DFT results

hybrid DFT (HSE06) predicts that SrAuIn [Pnma] (+2.25% biaxial strain in the (001) plane) has a calculated energy gap of 0.00 eV.
PBEsol0 gives Mo1 Nb2 O8 [No. 35] (at the lattice parameters of V<sub>2</sub>MoO<sub>8</sub>) a calculated energy gap of 3.49 eV.
hybrid DFT (HSE06) predicts that Cs3H2F [Cmcm] has a calculated energy gap of 3.66 eV.
DFT-PBEsol gives Bi2 Mn3 O2 Sr2 [No. 139] (spin-restricted) a calculated energy gap of 0.00 eV.